Simulation summary

Task: estimate the r²SCAN result for Mn₆SSe₂Te₃ (Pm) (remark: not the ground state; without LO-TO splitting).
Answer: highest Γ-point phonon frequency 275 cm-1

Task: estimate the HSE06 result for ordered Sn₀.₁₂₅Si₀.₈₇₅ (P4̄m2).
Answer: computed smallest direct gap 0.909 eV

Task: estimate the r²SCAN result for Sn₄CdSTe₄ (R3m).
Answer: ΔH_f -0.31 eV/atom

Task: estimate the PET-OMat-S (machine-learned potential) result for La₂MnCo₃Ge₄ (C222).
Answer: G_VRH 46.04 GPa, isotropic Young's modulus in the Voigt–Reuss–Hill (VRH) scheme 117.2 GPa, max. Γ phonon freq. (computed cell) 276.6 cm-1, Poisson's ratio ν_H in the Hill approximation 0.272, v_L (polycrystal) 4.410 km s⁻¹ and v_t (polycrystal) 2.467 km s⁻¹